We ran HSE06 ΔSCF on an As atom (bonded to 1 H at 1.52 Å, 1 Ga at 2.50 Å and 1 In at 2.65 Å; bonded to the added H; 0.8 Å into the In0.5Ga0.5As from the interface) at a regular As-As bond with added 2 H (charge 0; 1.2 Å into the In0.5Ga0.5As from the interface) in a stack of As-terminated In0.5Ga0.5As(001) capped with Al2O3 (remark: atoms' shifts narrowly missed their lab check; one small model of the interface; the alloy is an ordered stand-in; atoms move off their sites) and found that its As 3d binding energy shift with respect to the same atom without the defect is 0.06 eV.